First-principles data

At the r²SCAN on HSE06 geometries level, copper incorporated on the boron sublattice in c-boron nitride (charge 0, spin 1, about C2v symmetry, nucleus: B with 4 N at 1.54 to 1.57 Å, 2.59 Å from the atom with the most spin, mean of 2 alike) shows a C$_Q$(¹¹B) of -0.20 MHz and a spin density integrated over the atom's Voronoi cell of 0.000 electrons.